* CrS (P63/mmc): WC (remark: not the ground state) magnetic moment 1.2 μB/atom
* hexagonal ordered Cs2.5K0.5As (P-6m2): HSE06 hybrid DFT calculated bandgap energy 0.3 eV
* trigonal Cd4HgZnTe6 (P3m1): r2SCAN meta-GGA modulus of rigidity (Hill average) 14.89 GPa, isotropic Young's modulus in the Voigt–Reuss–Hill (VRH) scheme 39.91 GPa, C11 61.35 GPa, C12 33.18 GPa, C13 26.97 GPa
* rhombohedral Mo3Rh2Cu3 (R32): DFT (PBEsol) electronic density of states near the Fermi level (within about 0.2 eV) 0.765 states/eV per atom
* rhombohedral Mn4GaGe3 (R3): r2SCAN meta-GGA a-axis length 6.749 angstrom, lattice parameter c 8.422 angstrom, mass density 7.607 g/cm^3, average nearest-neighbor distance 2.469 angstrom
* orthorhombic Hf3Al5 (Pmmm), in the unit cell of Hf3Ga5: OFR2 calculated bandgap energy 0.0 eV
* trigonal ordered Mo0.5W0.5S1.75Te0.25 (P3m1), +1.6% strain applied along the [11-20] axis: B1WC calculated minimum direct band gap 1.855 eV
* CoIn2Si2 (C2/m): MACE-MPA-0 (machine-learned potential) average volume per atom 17 A^3/atom